Ba2PdBi6 in P-3m1
functional: r2SCAN+rVV10
ρλ product along the least favorable axis: 29.3 ×10⁻¹⁶ Ω m²

ZrCu4ZnAl2 in R-3m
functional: r²SCAN
Zr 4d electron count per atom (filled states): 3.3
occupied Zr 4d band centre relative to E$_{F}$: -2.03 eV
Cu 3d electron count per atom (filled states): 9.7
occupied Cu 3d band centre relative to E$_{F}$: -3.56 eV
Zn 3d electron count per atom (filled states): 10
occupied Zn 3d band centre relative to E$_{F}$: -7.76 eV

monoclinic U$_{2}$Na$_{2}$O$_{7}$ in C2/m
functional: r²SCAN
electron effective mass along [010]: 8.3 m₀
c-axis electron effective mass: 14 m₀

GdCmV2O8 in I-4m2
functional: r²SCAN
effective hole mass parallel to the ab plane: 27 m₀
hole effective mass along the c axis: 5.6 m₀

monoclinic Ga$_{2}$ZnAu in P2$_{1}$/m
functional: r²SCAN
remark: metallic, and in good metals electrons carry most of the heat
bulk-to-shear modulus ratio: 3.85
compressional wave velocity: 3.56 km s⁻¹
v$_{t}$: 1.56 km s⁻¹
average sound velocity: 1.77 km s⁻¹
Debye temperature: 203 K
minimum lattice contribution to the thermal conductivity: 0.55 W m⁻¹ K⁻¹

trigonal BiLaO$_{2}$S in P3m1
functional: r²SCAN
size of the Bi NMR quadrupolar coupling C$_{Q}$: 76.1 MHz
highest NQR transition frequency for Bi: 12.7 MHz
sulfur electric field gradient (V$_{zz}$): 1.84 ×10²¹ V/m²
S-site field-gradient asymmetry parameter: 0.00
size of the S NMR quadrupolar coupling C$_{Q}$: 3.09 MHz
highest NQR transition frequency for S: 1.55 MHz

monoclinic MnTlKCl$_{4}$ in P2$_{1}$/m
functional: r2SCAN+U+rVV10
d$_{NN}$(Mn–Cl): 2.34 Å
d$_{NN}$(K–Cl): 3.12 Å
d$_{NN}$(Tl–Cl): 3.17 Å

Bi3AsTe2 in C2/c
functional: r2SCAN+rVV10
formation energy from the elements: -0.05 eV/atom

trigonal Bi$_{4}$As$_{2}$Se$_{3}$ in P$\bar{3}$m1
functional: r2SCAN+rVV10 shifted to the HSE06 gap
calculated offset of the absorption onset above the band gap: 0.32 eV
photon energy at which the direct absorption coefficient reaches 10 μm⁻¹: 1.20 eV
coefficient of direct absorption for 589 nm light: 130 per μm
ideal solar cell efficiency η (thickness L = 0.5 μm, direct absorption): 16.5 %

hexagonal IrMnSi in P$\bar{6}$2m
functional: r²SCAN
manganese 3d density of states at the Fermi energy per eV per manganese atom: 0.28
iridium 5d density of states at the Fermi energy per eV per iridium atom: 0.22
silicon 3p density of states at the Fermi energy per eV per silicon atom: 0.16

Fr2NaNiF6 in I4/mmm
functional: r2SCAN+U
saturation magnetic polarisation J$_{s}$: 0.068 T

RbTlFe2Cl8 in C2/m
functional: r2SCAN+U+rVV10
CBM effective mass: 48.00 m₀

monoclinic Pd$_{3}$NiTi$_{3}$As$_{4}$ in Pm
functional: r²SCAN
stiffness coefficient c$_{44}$: 53.0 GPa
stiffness coefficient c$_{55}$: 42.8 GPa
stiffness coefficient c$_{66}$: 70.9 GPa
stiffness coefficient c$_{15}$: -1.5 GPa
stiffness coefficient c$_{25}$: -0.4 GPa
stiffness coefficient c$_{35}$: 0.4 GPa

orthorhombic Cu$_{4}$LaCa in Immm
functional: r²SCAN
shear modulus: 17.9 GPa
modulus of elasticity: 49.1 GPa
Poisson's coefficient ν: 0.37
crystal density: 5.98 g/cm3
hydrostatic bulk modulus: 62.3 GPa
universal anisotropy index (5G_V/G$_{R}$ + K$_{V}$/K$_{R}$ − 6): 0.33

TiSnGeO6 in P-31c
functional: r²SCAN
m$_{e}$* (DOS): 1.6 m₀
conduction band effective density of states N$_{c}$ at 300 K: 5.3e+19 per cm³
ΔE to next CB: 0.39 eV
effective mass of a hole (m*$_{h}$): 2.4 m₀
m$_{dh}$*: 7.3 m₀
300 K effective density of valence-band states N$_{V}$: 5e+20 per cm³

Sc2AgZn in Pmma
functional: r²SCAN
stiffness coefficient c$_{11}$: 137 GPa
stiffness coefficient c$_{12}$: 63.4 GPa
stiffness coefficient c$_{13}$: 49.4 GPa
stiffness coefficient c$_{22}$: 115 GPa
stiffness coefficient c$_{23}$: 73.1 GPa
stiffness coefficient c$_{33}$: 140 GPa

orthorhombic Fe$_{5}$Ta in Cmmm
functional: r²SCAN
tantalum electric field gradient (V$_{zz}$): -0.94 ×10²¹ V/m²
Ta-site field-gradient asymmetry parameter: 0.89
size of the Ta NMR quadrupolar coupling C$_{Q}$: 71.9 MHz
highest NQR transition frequency for Ta: 14.1 MHz

CaAg2Al in R-3m
functional: r²SCAN
avg. Bader charge (Ca): 1.42 e
avg. Bader charge (Ag): -1.14 e
avg. Bader charge (Al): 0.86 e

MgAgZn4 in F-43m
functional: r²SCAN
L* (CIELAB colour): 89
CIELAB a*: -4
colour coordinate b*: -1
C* value in CIELAB color space: 4

monoclinic CrFe$_{4}$LiO$_{8}$ in C2/m
functional: r2SCAN+U
saturation magnetic polarisation J$_{s}$: 0.24 T
observed: Li0.5Fe2Cr0.5O4 (alloy, spinel): saturation moment per atom = 0.231 μB

rhombohedral ZnCaAsI in R$\bar{3}$m
functional: r2SCAN+rVV10
energy above the ground-state hull: 20 meV atom⁻¹
cohesive energy E$_{c}$: 3.28 eV/atom
crystal density: 4.70 g/cm3
E$_{form}$ (SOC): -1.167 eV/atom

tetragonal CuPt$_{2}$Zr in P4/mmm
functional: r²SCAN
plasma energy ħω_p: 4.99 eV
v$_{F}$,rms: 7.78 ×10⁵ m/s
product of electrical resistivity ρ and carrier mean free path λ: 15.9 ×10⁻¹⁶ Ω m²
minimum plasma frequency: 3.82 eV
plasma frequency along the direction where it is highest: 5.48 eV
resistivity–mean free path product along the best axis: 12.7 ×10⁻¹⁶ Ω m²

CuMn7(PO4)12 in P1
functional: r2SCAN+U
spin polarisation P(E$_{F}$): 98 %

monoclinic Ga$_{4}$ZnAg in P2/c
functional: r²SCAN
Im ε$_{inter}$ at ħω = 3 eV: 12
Im ε$_{inter}$ at ħω = 5 eV: 2.5